At the r2SCAN+rVV10 with independent particles and G0W0's gap, where absorption reaches 1 per μm level, Al₂Ge₅O₁₃ (No. 15) (gap: G0W0, wavelength: 589, thickness: 500) shows a threshold energy hν for an absorption coefficient of 1 per micron of 5.82 eV.
According to r2SCAN+U with independent particles and HSE06's gap, where absorption reaches 1 per μm, Cs₃VMo₂(SO₄)₆ (No. 147) (gap: HSE06, wavelength: 589, thickness: 500) (remark: 0.62 eV above the gap) has a threshold energy hν for an absorption coefficient of 1 per micron of 2.95 eV.
At the r2SCAN with independent particles and HSE06's gap, where absorption reaches 1 per μm level, Ba2Cd3O5 (C2/m) (gap: HSE06, wavelength: 589, thickness: 500) (remark: by direct transitions alone, 0.68 eV above the indirect gap) shows a threshold energy hν for an absorption coefficient of 1 per micron of 2.49 eV.
At the r2SCAN with independent particles and HSE06's gap, where absorption reaches 1 per μm level, BaNb₂O₄ (No. 57) (gap: HSE06, wavelength: 589, thickness: 500) (remark: by direct transitions alone, 0.13 eV above the indirect gap) shows a threshold energy hν for an absorption coefficient of 1 per micron of 1.59 eV.
At the r2SCAN+rVV10 with independent particles and HSE06's gap, where absorption reaches 1 per μm level, AuRhS₂ (No. 166) (gap: HSE06, wavelength: 589, thickness: 500) (remark: by direct transitions alone, 0.73 eV above the indirect gap) shows a threshold energy hν for an absorption coefficient of 1 per micron of 2.32 eV.
At the r2SCAN with independent particles and HSE06's gap, where absorption reaches 1 per μm level, KTaMoO₆ (No. 9) (gap: HSE06, wavelength: 589, thickness: 500) (remark: by direct transitions alone, 0.23 eV above the indirect gap) shows a threshold energy hν for an absorption coefficient of 1 per micron of 4.35 eV.
At the r2SCAN+rVV10 with independent particles and G0W0's gap, where absorption reaches 1 per μm level, AlSbO₄ (No. 33) (gap: G0W0, wavelength: 589, thickness: 500) shows a threshold energy hν for an absorption coefficient of 1 per micron of 4.94 eV.
At the r2SCAN with independent particles and HSE06's gap, where absorption reaches 1 per μm level, Sr₂CaZnGaAsO₄ (No. 129) (gap: HSE06, wavelength: 589, thickness: 500) shows a threshold energy hν for an absorption coefficient of 1 per micron of 1.33 eV.